Calculated properties

Crystal  Symmetry  System  Theory  Remark  Result
an extra Li atom in amorphous W64B20N16  -  relaxed from the largest voids, mean over sites  r2SCAN  not checked against measurements; a learned potential made the glass; the glass settled further at some sites  solution energy referenced to bulk Li -0.37 eV
solid Cr(C10H15N)(CO)3 (C10H15N has SMILES CC(c1ccccc1)N(C)C)  -  molecular crystal, space group P212121, 4 formula units per primitive cell  PBE0-D4//rev-vdW-DF2  the same calculation in rev-vdW-DF2 missed its lab check on differences between like compounds; melting and decomposition are ignored; this method overstates metal-organics' vapor pressures, on average over tenfold  log10 VP (Pa, 25 °C) -0.7; log10 VP (Pa, 75 °C) 1.8; log10 VP (Pa, 125 °C) 3.7; log10 VP (Pa, 175 °C) 5.1; sublimation temperature at 1 Torr vapor pressure 355 K
cyclo[C(CH2CH3)CH2CH2CH2CH](ads) on RuAl(110), Al/Ru-terminated  -  -  rev-vdW-DF2  -  shortest C–Ru bond length between adsorbate and surface 2.24 Å; shortest H–Ru bond length between adsorbate and surface 2.00 Å; max. C-C bond length (adsorbate) 1.54 Å; intra-adsorbate C–H bond length 1.14 Å
amorphous Ga-Zn oxide (Ga:Zn = 5:1)  -  60 Ga atoms, defect-free, quenched sample 6  r2SCAN  not checked against measurements; a learned potential made the glass  one-sigma scatter of initial-state 1s BE shifts among Ga atoms 0.28 eV; lowest Ga 1s binding energy relative to the mean over Ga atoms (initial state) -0.81 eV; maximum initial-state Ga 1s CLS (site BE minus the atoms' mean BE) 0.62 eV
Al interfacial diffusion along the coincidence boundary between Cu(111) and 3C-SiC(111) terminated by Si  -  13:9 lattice match, 13.9° rotation, strains of -1.4% and -1.4% in SiC  PBEsol  the same calculation in r2SCAN missed its lab check; an idealized interface  solute segregation energy from the preferred site in bulk copper (negative for binding) 0.04 eV
S replacing Al at the coincident-site interface formed by Al-terminated θ-CuAl2(001) and TiN(001)  -  one solute per 0.72 nm² of interface, lattice-matched at 1:4 surface cells with a 0° twist, mismatch strain of 0.3% and 0.3% taken up by TiN  PBEsol  the same calculation in r2SCAN missed its lab check; an idealized interface, with no sites tried inside the TiN  Rice-Wang embrittlement energy per solute atom, signed negative for embrittlers and positive for cohesion enhancers, solute ending up on the TiN fracture surface 0.13 eV
gaseous Pt(OOH)Cl(CO)2  -  -  ωB97X-D3(BJ)  -  dipole moment 4.86 D
aqueous [FeI(H2O)5]⁺  -  octahedral, quintet  ωB97M-V/SMD//B3LYP-D4 with no outer waters  -  Fe IAO atomic charge 1.38 e; intrinsic atomic orbital (IAO) partial charge of the I ligand -0.81 e; ⟨q_IAO⟩ of the H₂O ligands 0.08 e; most positive IAO partial charge among the hydrogen atoms 0.436 e; unpaired spin population on the Fe atom 3.79
short-circuited CoSi2/o-Hf0.5Zr0.5O2/CoSi2 heterostructure (polar Pca2_1 phase, Si-terminated electrodes, all layers (001)-oriented)  -  8 cation planes thick, ordered alloy, fluorite-type CoSi2 strained to fit the film, abrupt single-domain model, polarization counted from cubic fluorite, with 1/2 O added and 1/2 H added for each outermost cation at its top interface, polarized toward the top interface  LDA on r2SCAN+rVV10 geometries  not checked against measurements; the electrode is strained by up to 5.1%; an electrode reconstructed; electrons in the film probably pin an interface's barrier  Δ(E_CBM − E_F) at the top interface relative to the stoichiometric termination -0.87 eV
pristine (-111) facet of m-ZrO2  -  C atom (in C3H10NSi; bonded to 3 H and Si; one of 3 alike) of reacted SiMe3(NHSiMe3) (split into C3H9Si (on O) and C3H10NSi (on Zr)), adsorbate coverage of 0.75 per nm²  r2SCAN ΔSCF on r2SCAN+rVV10 geometries  not checked against measurements; other products may be lower  core-level C 1s binding-energy shift (relative to C bonded to 3 H and Si in gaseous SiMe3(NHSiMe3)) -0.47 eV; initial-state part of the C 1s shift (relative to C bonded to 3 H and Si in gaseous SiMe3(NHSiMe3)) 0.49 eV
the aqueous oxidation of the Si-Si bond of SiHF2-SiH3 (a cluster model of silicon) by H2O2 with HCl  -  3 further explicit waters, etchant at 1 mol/L, its parts already together, multistep oxidation  r2SCAN-D4/SMD//B3LYP-D4  this method missed its lab check  Gibbs energy change ΔG for forming the prereaction complex from the separated reactants at 25 °C 21.5 kJ mol⁻¹; G(adduct intermediate) − G(separated reactants) at 25 °C 35.4 kJ mol⁻¹; Gibbs energy of the second transition state relative to the separated reactants (2 Si-O bonds form, Si-Si breaks, O-O breaks and H transfer, 25 °C) 37.5 kJ/mol; product-complex free energy at 25 °C, referenced to the free reactants -529.1 kJ mol⁻¹
glassy Ga2O3  -  15 non-hydroxyl O atoms (those within 4 Å of the defect) at interstitial H (charge +1; as a hydroxyl; nearest metals Ga at 2.3 Å, Ga at 2.6 Å, Ga at 2.7 Å, Ga at 2.7 Å and Ga at 2.9 Å)  r2SCAN  not checked against measurements; a learned potential made the glass; without the cell's charged background, about 0.2 eV higher per unit of positive charge  mean initial-state O 1s core-level shift (CLS) in binding energy vs. the same atoms without the defect 0.17 eV
amorphous In-Ga-Zn oxide (In:Ga:Zn = 10:1:1)  -  O atom (bonded to 3 In and 1 Ga; 3.11 Å from the defect) at interstitial H (charge -1; as a hydroxyl; nearest metals In at 2.5 Å, In at 2.6 Å, In at 2.7 Å, In at 2.7 Å and In at 3.0 Å)  LAK on r2SCAN geometries  such values missed their lab check; a learned potential made the glass; it may ionize in a larger cell; metals trap two of the electrons, and in HSE06 such forms are almost never as stable as charge +1; includes a lasting rearrangement of the glass  NQCC C_Q for ¹⁷O -2.21 MHz
pristine anatase TiO2(101)  -  surface Ti atom (bonded to 5 O, and to O of the adsorbate; 0.7 Å below the adsorbate-free surface's top heavy atom) beside intact adsorbed hexafluoroacetylacetone (enol), adsorbate coverage of 0.86 per nm²  HSE06 ΔSCF on r2SCAN+rVV10 geometries  its lab check passed, but had no case like this; at best metastable, as a reacted form is lower; less sure, as electrons probably drifted into a level that the hole pulls down; less sure for a transition metal in a compound  titanium 2p3/2 core-electron binding energy shift (ΔCEBE) from the same level in the substrate -0.04 eV
cubic silicon (Si)  Fd-3m  tungsten replacing silicon at the Shockley partial of 30° character, Burgers vector 1/6⟨112⟩, line along ⟨110⟩, glide plane (111), core structure: glide set, with its core atoms paired along the line, one defect per 15.4 Å of line  r2SCAN  -  shortest interatomic distance to W at the core in charge state 0 2.39 Å; Löwdin charge on W at the dislocation core in charge state 0 0.22 e; distance from the dislocation core center to the most stable site, q = 0 1.5 Å; Voronoi excess volume, before segregation, of its most favourable core site at charge 0 1.1 %
bare amorphous Al2O3  -  surface Al atom (bonded to 3 O, and to S of the adsorbate; level with the adsorbate-free surface's top heavy atom) beside reacted EtSH (split into C2H5S (on Al) and H (on O)), coverage 0.90 per nm²  r2SCAN ΔSCF on r2SCAN+rVV10 geometries  its lab check passed, but had no case like this; one small patch, and a learned potential made the glass; its calibration, in a metal, may not carry over; other products may be lower  Al 2p3/2 BE (vs. E_vac of the adsorbate-free surface, one-point calibration to experiment) 79.33 eV